CeIrPt4Si (P4/mmm) was studied in linear response in r²SCAN, where its electron-phonon coupling λ in r2SCAN equals 0.18. Au4HgNa (F-43m) was studied in linear response in r²SCAN, where its electron-phonon coupling λ in r2SCAN equals 0.50. Ba3SiSn3Sr (Amm2) was studied in linear response in r²SCAN, where its electron-phonon coupling λ in r2SCAN equals 0.20. Within linear response in r²SCAN, BaLaPt2 (P21/m) is found to have an electron-phonon coupling λ in r2SCAN of 0.30.